Calculated properties

When an O atom (neighbours Ga at 1.90 Å (which has 4 O), Ga at 2.00 Å (5 O), In at 2.11 Å (5 O), Zn at 2.25 Å (5 O)) in InGaZnO4 in the amorphous state (defect-free, quenched sample 3, 1 eV broadening, energy scale calibrated to ZnO's measured peak) is calculated with r2SCAN with half a core hole (remark: not checked against measurements; a learned potential made the glass), the σ_peak (O K-edge absorption, 1st of 2 peaks) is 1.07 Mb and the maximum cross-section σ_max of O K-edge absorption peak 2 of 2 is 1.16 Mb.